First-principles data

When M-type gadolinium tantalate is calculated with r²SCAN, with HSE06's ε∞, the highest vibration at Γ, with the longitudinal shift is 832 cm⁻¹.
When Y2Cr2O7 in Fd-3m is calculated with r²SCAN+U, with HSE06's ε∞, the highest vibration at Γ, with the longitudinal shift is 746 cm⁻¹.
We ran r²SCAN, with HSE06's ε∞ on Nd6OsO12 in R-3 and found that its highest vibration at Γ, with the longitudinal shift is 710 cm⁻¹.
We ran r²SCAN, with HSE06's ε∞ on Gd$_{2}$Si$_{2}$O$_{7}$ (gadolinium pyrosilicate) in P$\bar{1}$, No. 2 and found that its highest vibration at Γ, with the longitudinal shift is 1080 cm⁻¹.